Formula, Space group, System, Method, Calculated bandgap [eV]
trigonal Bi8NiPd3Pt4, No. 164, -, DFT-PBEsol, 0.00
Sr4ZnIn, P4/mmm, "(110) surface, 5.6 Å film", DFT-HSE06, 0.00
monoclinic Fe3Ni8(001), No. 12, d_slab = 8.6 Å, HSE12s, 0.00
cubic FeGaMn2(110), No. 225, d_slab = 8.2 Å, DFT-HSE06, 0.00
trigonal As2CsNa5, No. 156, -, TASK, 1.46
Pd4Si4Sr, -, "(100) thin film, slab thickness of about 8 Å, indexed in the ordered cell, Pd atoms nearest the surface replaced with Cu", DFT-PBEsol, 0.00
rhombohedral AsCaClZn, No. 166, "atomically thin sheet, 1-layer slab", r2SCAN+D4, 1.35
rhombohedral InSbSe2, No. 166, -, HSE12s, 0.00
monoclinic Ca4CoIrRu2Sn8, No. 8, -, DFT-PBEsol, 0.00
orthorhombic IrRh5VW, No. 38, -, WC, 0.00
Sc4PtNi3, R-3m, "(11-20) surface, 4.5 Å film", HSE12s, 0.00
tetragonal Bi2CoNiZr2, No. 115, -, DFT-r2SCAN, 0.00